Formula & Space group & System & Theory & Remark & Highest phonon wavenumber at q = 0 (without LO–TO splitting) [cm^-1] \\
\hline
Na5CoSO2 & P4/mmm & - & MACE-MPA-0 (machine-learned potential) & without LO-TO splitting & 657 \\
TiN (titanium nitride) & - & in the HfN lattice & PET-MAD-S 1.6 (machine-learned potential) & without LO-TO splitting & 330 \\
Bi$_3$AlO$_6$ & No. 146 & - & SevenNet-0 (machine-learned potential) & without LO-TO splitting & 595 \\
CaCu2PbSe4 & I-4 & - & MACE-MPA-0 (machine-learned potential) & without LO-TO splitting & 198 \\